Computed values

formula  case  method  remark  result
BPSG dielectric containing three boron and two phosphorus atoms per 14 silicon atoms (represented by Si28B6P4O75)  one Ne atom, in the ring of 4 Si, 1 B, 2 P and 7 O atoms forming one cell's bottleneck, centered 2.02 Å from the closest atom of the undeformed glass, with a closest contact of 2.41 Å between Ne and O  r2SCAN+rVV10  not checked against measurements; the glass is a bond-switching model; the top is approximate, as no saddle converged  overall permeation barrier along the optimal minimum-energy path (MEP) through the glass, referenced to the isolated gas species 0.48 eV; diffusion activation energy E_D (maximum along the most favourable pathway through the glass, measured from the most stable site) 0.63 eV; zero-point energy correction to the permeation barrier 0.03 eV
non-crystalline silicon oxycarbide containing 9 atom % C but no H (simulation cell Si42C10O64)  one CO2 molecule, at the bottleneck of one simulation cell, within a ring of 9 Si and 9 O, centered 2.43 Å from the nearest atom of the unperturbed glass, shortest contact C···O 2.52 Å  r2SCAN on r2SCAN+rVV10 geometries  not checked against measurements; the glass is a bond-switching model; for the intact gas, which may also react with the glass  overall permeation barrier along the optimal minimum-energy path (MEP) through the glass, referenced to the isolated gas species 0.46 eV; diffusion activation energy E_D (maximum along the most favourable pathway through the glass, measured from the most stable site) 0.69 eV
OSG (SiCOH) with a Si-CH2-Si to Si-O-Si ratio of 1:3 (Si32C16O48H32 cell)  one HF molecule, one amorphous cell, at its Si7C1O6 ring bottleneck, nearest atom 2 Å from the center in the gas-free matrix, minimum penetrant–matrix distance H–O 1.45 Å  PBE0-D3(BJ) on r2SCAN+rVV10 geometries  not checked against measurements; the glass is a bond-switching model  overall permeation barrier along the optimal minimum-energy path (MEP) through the glass, referenced to the isolated gas species 0.29 eV; diffusion activation energy E_D (maximum along the most favourable pathway through the glass, measured from the most stable site) 0.81 eV
porous organosilicate glass (SiCOH) with a CH3:Si ratio of 2:3 (Si27C18O45H54 model)  one H2O molecule, single-cell bottleneck, center-to-nearest-atom distance 1.65 Å in the pristine glass, closest gas–glass approach 2.36 Å between H and H  r2SCAN+rVV10  this method missed its lab check on average over such films; the glass is a bond-switching model; a lower path may be missing  overall permeation barrier along the optimal minimum-energy path (MEP) through the glass, referenced to the isolated gas species -0.24 eV; diffusion activation energy E_D (maximum along the most favourable pathway through the glass, measured from the most stable site) 0.20 eV; zero-point energy correction to the permeation barrier 0.05 eV